{"compound": "RuNbO4(1 1 0) slab", "space_group": "I41md", "system": "thickness t = 4.8 Å", "method": "HISS", "E_vac − E_VBM [eV]": 8.6}
{"compound": "Y2ZrAs3(1 1 0) slab", "space_group": "I4/mmm", "system": "thickness t = 8.4 Å", "method": "HSEsol", "calculated bandgap energy [eV]": 0.0}